tetragonal ZnSnAs2(100)/tetragonal CdSnP2(100), lattice match 2; HSE (remark: not checked against measurements); VBO (film relative to the substrate): 0.45 eV; CBO (film relative to the substrate): -0.10 eV
Re3Zr electrode on a-ZrO2; r²SCAN with HSE06 band edges (remark: a learned potential made the glass; doubtful); p-type Schottky barrier: 3.998 eV